Formula, Space group, Case, Theory, Remark, Result
KInS, Cmcm, "As substituting for S, 1 in 12", r²SCAN, -, unit cell dimension a 3.982 Å; lattice constant b 14.99 Å; lattice parameter c 6.041 Å; avg. dopant–NN distance (2 neighbors) 2.591 Å; relative variation of the volume per atom 0.993 %
ordered MgIn0.8Ga0.2, P4/mmm, -, r²SCAN, -, unit cell dimension a 3.203 Å; lattice parameter c 21.32 Å
MoIr8, I4/mmm, -, r²SCAN, -, unit cell dimension a 8.181 Å; lattice parameter c 3.848 Å; crystallographic density Dx 21.07 g/cc; average nearest-neighbour interatomic distance 2.690 Å; shortest interatomic distance d_min 2.665 Å
Cs2CoF6, Fm-3m, "Al_Co, 1 in every 4 substituted", r²SCAN, -, unit cell dimension a 8.888 Å; avg. dopant–NN distance (6 neighbors) 1.819 Å; relative variation of the volume per atom -0.756 %
Li2PbGeSe4, I-42m, -, HSE, -, unit cell dimension a 6.848 Å; lattice parameter c 8.128 Å; crystallographic density Dx 5.312 g/cc; average nearest-neighbour interatomic distance 2.512 Å; shortest interatomic distance d_min 2.352 Å
In5GaP2As4, P3m1, -, r²SCAN, -, unit cell dimension a 4.221 Å; lattice parameter c 20.71 Å
Mg2MnIr5B2, P4/mbm, -, GGA-PBEsol, not the ground state, unit cell dimension a 9.355 Å; lattice parameter c 2.901 Å
HfNb3C4, Cmmm, "Ti_Nb (site 1 of 2), 1 in every 12 substituted", r²SCAN, -, unit cell dimension a 6.379 Å; lattice constant b 9.019 Å; lattice parameter c 3.187 Å; avg. dopant–NN distance (6 neighbors) 2.213 Å; relative variation of the volume per atom -0.551 %